## α-cristobalite SiO2(101) with a single-silanol surface concentration of 4.9 × 10¹⁴ cm⁻², reaction O-Zr(NMe2)3* + H2 → O-ZrH(NMe2)2* + HNMe2 (co-reactant's ligand exchange; following O-H* + Zr(NMe2)4 → O-Zr(NMe2)3* + HNMe2; the grafted Zr is bonded to one O and one OH of the surface), 1.63 nm² cell
r2SCAN+rVV10 results
remark: the starting surface has a lower form
highest occupied level of the slab relative to the vacuum level before the reaction: -4.99 eV
E_LUMO of the slab vs. vacuum (before the step): -1.20 eV
change in outward dipole moment per cell from the initial surface to the transition state: -0.15 e Å